- NaRa2O6I in Fm-3m: TM cell volume per atom 15.1 Å³/atom
- Sc2In3N5 in Imm2: PBEsol computed direct band gap 1.005 eV
- Pt3Al in Pm-3m: PBEsol cell volume per atom 14.5 Å³/atom
- Ti$_2$Ir$_2$Rh$_3$Pt in No. 69: r²SCAN computed bandgap 0.00 eV
- Sr$_2$NbO$_4$ in No. 139: PBEsol mean density of states in a window of roughly ±0.2 eV centred on E$_F$ 0.399 states/eV per atom
- ScBiAl$_2$O$_6$ in No. 146: SG4 effective mass of electrons 0.58 m0
- OsSi$_2$ in No. 123: SevenNet-l3i5 (machine-learned potential) G$_{Hill}$ 58.87 GPa, E$_{VRH}$ 157.9 GPa, elastic tensor component C$_{11}$ 225.7 GPa, elastic tensor component C$_{12}$ 118.3 GPa, elastic tensor component C$_{13}$ 122.5 GPa, elastic tensor component C$_{33}$ 339.3 GPa
- BaThF6 in Fm-3m: HSE06 (remark: without LO-TO splitting) ω$_{max}$(Γ) 549 1/cm